rutile germanium(IV) oxide, vanadium on the germanium site, charge 0, spin 1/2, about D2h symmetry, nucleus: V with 6 O at 1.91 to 1.92 Å, part of the defect and with the most spin | DD-PBE0 on HSE06 geometries (remark: transition-metal guests' couplings missed their lab check; the orbital term is left out, and may be large) | A_iso(⁵¹V) -107 MHz | axial anisotropy (A∥ − A_iso)/2 of the ⁵¹V hyperfine tensor -109 MHz